DFT results

PbCdSn2TeSe3 [Fmmm] / HSE / calculated Eg: 0.00 eV
Ga2AlF6 [C2/m] / GGA-PBEsol / avg. NN distance at the Ga site (5 neighbors): 2.207 angstrom